Computed values

Crystal; Space group; Functional; Density ρ [g/cm3]; Formation energy ΔEcp relative to the most competing phases [meV atom⁻¹]; Atomisation energy per atom [eV atom⁻¹]
SrGa2Sn3; No. 62; r²SCAN; 5.81; -11; 3.24